Formula & Space group & Case & Functional & Result \\
\hline
potassium platinum protactinium sulfide (KPtPaS$_{3}$) & Cmcm & - & r2SCAN & electron occupation of the 3p subshell per potassium atom 6.0; band center ε_3p − E$_{VBM}$ of occupied K states -14.41 eV; electron occupation of the 5d subshell per platinum atom 8.8; band center ε_5d − E$_{VBM}$ of occupied Pt states -3.04 eV; electron occupation of the 6d subshell per protactinium atom 2.9; electron occupation of the 5f subshell per protactinium atom 1.7 \\
La2Cu2SnGe & P-6m2 & - & r2SCAN & rigidity modulus 43.0 GPa; Young's modulus of elasticity 109 GPa; Poisson ratio 0.26; density 6.98 g/cm³; bulk modulus (K) 74.3 GPa; universal anisotropy index A^U 0.27 \\
MgIr$_{2}$Al$_{3}$ intermetallic & Cmmm & 193Ir Mössbauer spectrum & r2SCAN & Ir Mössbauer isomer shift with respect to iridium metal 0.31 mm/s \\
potassium manganese iridium oxide (KMnIrO$_{6}$) & P312 & - & r2SCAN & magnitude of m$_{s}$(Mn) with SOC 2.30 Bohr magnetons; magnitude of m$_{s}$(Ir) with SOC 0.59 Bohr magnetons \\